YCu4In (space group F-43m) by DFT-r2SCAN => cell volume per atom 15 Å^3/atom
Sr2AgGa4Ge3 (space group P-4m2) by DFT-r2SCAN => free-carrier plasma energy without interband screening 4.22 eV, minimum principal-axis bare plasma energy ħω_p,min 1.40 eV, lowest plasmon frequency 13.11 eV, plasmonic FOM (−Re ε/Im ε) at 633 nm 0.22, solar-weighted absorptance of an optically thick sample 38 %, visible transmittance T_vis at a film thickness of 10 nm 21 %
olivine-type Mg2GeSe4 by DFT-r2SCAN => average electron effective mass 0.50 mₑ
MgTe (space group R3m) by r²SCAN+rVV10 => incompressibility 38 GPa
CaZrIrO6 (space group P-31c) by r²SCAN shifted to the HSE06 gap => no(589 nm) 3.08, refractive index at 589 nm for light polarized along c 2.69
MgAu5Zn4 (space group P4/mmm) by DFT-r2SCAN => imaginary part of the interband dielectric function at 3 eV 6.5, imaginary part of the interband dielectric function at 5 eV 3.8
ScNiRu2Ga4 (space group R-3m) by DFT-r2SCAN => resistivity–mean free path product along the worst axis 42.6 ×10⁻¹⁶ Ω m²
Ag(AsF6)F (space group Pnma) by DFT-r2SCAN => D_calc 3.98 g cm⁻³